Computed values

crystal, space group, case, theory, residual resistivity [μΩ cm], residual resistivity per defect concentration [μΩ cm per % of sites]
Al, Fm-3m, "randomly distributed Ag_Al substitutional defects, mean over directions with stationary atoms, 2.9 defects for every 100 sites of the host lattice", PBEsol + Kubo-Greenwood, 2.8, 0.97